crystal  space group  system  functional  density of states within about 0.4 eV of the Fermi level [states/eV per atom]  energy relative to the unstrained cell [meV/atom]  mean in-plane stress, positive in tension [GPa]
Ni2PtAg3Bi6  R-3, rhombohedral  -0.5% isotropic strain within the (0001) plane  r2SCAN+SOC  0.375  0.350  -0.518